First-principles data

monoclinic Ta$_{6}$C$_{5}$ in C2/m
functional: r2SCAN
mean distance from the Ta site to its 5 nearest neighbours: 2.211 Å